First-principles data

r2SCAN+rVV10 run on ZrP2S8 in P-4n2, (101) surface, ending in half a plane of S over P, from the bulk band edges finished: electron affinity = 4.66 eV
r2SCAN run on CrVO4-type InPO₄ (111) surface, terminated by a half-occupied layer of In over O, from the bulk band edges finished: electron affinity = 5.08 eV
HSE06 run on KZn(BH4)Cl2 in P21/m, (10-1) surface, ending in Cl over H and ZnBH2, from the bulk band edges finished: electron affinity = 2.52 eV
r2SCAN run on brannerite-type CuV2O6 in C2/m, (111) surface, ending in O over 2 O, from the bulk band edges finished: electron affinity = 6.25 eV
HSE06 run on AgMo₃O₆(PO₄)₂ (10-1) surface in P2₁/m, No. 11, terminated by Ag (out of AgMo) over 2 O, Mo, O, O, O, O, Mo (out of AgMo) and P, from the bulk band edges finished: electron affinity = 4.53 eV
HSE06 run on PbBiO(AsO₄) in C2/m, No. 12, (11-1) slab, terminated by Pb over O, from the bulk band edges finished: electron affinity = 2.62 eV
r2SCAN+rVV10 run on ordered In₀.₇₅Al₀.₂₅Sb (101) surface in I-42m, No. 121, terminated by a half-occupied layer of In over Sb, from the bulk band edges finished: electron affinity = 4.08 eV
HSE06 run on nickelpicromerite (K₂Ni(SO₄)₂·6H₂O), (10-2) slab, terminated by a half-occupied layer of H over a half-occupied layer of H and H, from the bulk band edges finished: electron affinity = 0.85 eV
r2SCAN+U run on CaCrP₂O₇ (100) surface in P-1, No. 2, terminated by O over O, from the bulk band edges finished: electron affinity = 3.52 eV
HSE06 run on Zr₃SnO₈ (112) surface in I-42m, No. 121, terminated by O over O and 2 O, from the bulk band edges finished: electron affinity = 2.70 eV
HSE06 run on Cs₃Co(NO₂)₆ (110) surface in Fm-3, No. 202, terminated by O (out of N₂O) over 2 O, 2 N (out of N₂O) and O, from the bulk band edges finished: electron affinity = 3.36 eV
r2SCAN run on Ca₃Si₂As₄ (10-1) surface in P2₁/c, No. 14, terminated by Si over SiAs, from the bulk band edges finished: electron affinity = 3.17 eV
HSE06 run on triclinic WO3 in P-1, (010) surface, ending in 2 O over W2O3, from the bulk band edges finished: electron affinity = 5.88 eV; vs experiment: WO3 (P21/c): electron affinity = 6.4 eV
r2SCAN+rVV10 run on Ba₅Bi₃ (10-11) surface in P6₃/mcm, No. 193, terminated by a half-occupied layer of Ba over Bi, Ba, BaBi, Ba, Bi, 2 Ba and Bi, from the bulk band edges finished: electron affinity = 2.73 eV
r2SCAN+rVV10 run on Ba₃As₁₄ (011) surface in P2₁/c, No. 14, terminated by As over a half-occupied layer of As, Ba, As, As and 2 As, from the bulk band edges finished: electron affinity = 3.49 eV
r2SCAN run on Zn₃In₂O₆ (001) surface in P2₁/m, No. 11, terminated by 3 O over 3 Zn, from the bulk band edges finished: electron affinity = 5.19 eV
r2SCAN+U run on CoNbO₄ (010) surface in C2/m, No. 12, terminated by CoNbO₄ over CoNbO₄, from the bulk band edges finished: electron affinity = 4.70 eV
HSE06 run on beta-Sn₂P₂O₇ (001) surface in P-1, No. 2, terminated by Sn over O, from the bulk band edges finished: electron affinity = 2.38 eV
HSE06 run on Cs₂KMoF₆ (110) surface in Fm-3m, No. 225, terminated by 2 F over Cs₂KMoF₂, from the bulk band edges finished: electron affinity = 0.57 eV
HSE06 run on TbMoO₄F (001) surface in P2₁/c, No. 14, terminated by O over F (out of OF), O (out of OF) and Mo, from the bulk band edges (remark: 4f levels left out) finished: electron affinity = 4.57 eV
HSE06 run on CuC₅N₂H₅I (121) surface in P-1, No. 2, terminated by I over H and 2 H, from the bulk band edges finished: electron affinity = 4.13 eV
HSE06 run on ordered CdTe₀.₇₅Se₀.₂₅ (11-20) surface in R3m, No. 160, terminated by Cd₄Te₃Se over Cd₄Te₃Se, from the bulk band edges finished: electron affinity = 4.52 eV
r2SCAN run on ivsite (Na₃(HSO₄)(SO₄)), (010) slab, terminated by a half-occupied layer of Na over O, from the bulk band edges finished: electron affinity = 0.27 eV
r2SCAN run on pyrite-type ZnS₂ (100) surface, terminated by S over Zn, from the bulk band edges finished: electron affinity = 3.47 eV
r2SCAN run on CaZn₃(CO₃)₄ (11-23) surface in R32, No. 155, terminated by O (out of 3 O) over a half-occupied layer of Zn, C, 2 O, a half-occupied layer of O, O, ZnC (out of ZnC₂), 3 O, a half-occupied layer of O and C, from the bulk band edges finished: electron affinity = 2.47 eV
r2SCAN+rVV10 run on Hg₂(H₄TeO₆)(H₆TeO₆)·2H₂O (010) surface in P-1, No. 2, terminated by O over H (out of HO), H, O (out of HO), O, H (out of HO), H₂Te, O (out of HO) and O, from the bulk band edges finished: electron affinity = 3.08 eV
r2SCAN run on K₂SrCu(NO₂)₆ (001) surface in Fmmm, No. 69, terminated by N over 2 O, from the bulk band edges finished: electron affinity = 4.38 eV
r2SCAN+U run on La₇Mo₇O₃₀ (11-20) surface in R-3, No. 148, terminated by O over O and La, from the bulk band edges finished: electron affinity = 4.04 eV
HSE06 run on orthorhombic CaZrO3 in Pnma, (010) surface, ending in O over Zr, from the bulk band edges finished: electron affinity = 1.34 eV
HSE06 run on CdSiP₂ (110) surface in I-42d, No. 122, terminated by P over CdSi, from the bulk band edges finished: electron affinity = 3.81 eV
r2SCAN+rVV10 run on YMgScSe₄ (001) surface in Imma, No. 74, terminated by a half-occupied layer of Mg over 2 Se, from the bulk band edges finished: electron affinity = 3.90 eV
r2SCAN run on rhombohedral K₂Sn₂O₃ (01-12) surface, terminated by a half-occupied layer of K₂O over Sn₂O₂, from the bulk band edges finished: electron affinity = 1.15 eV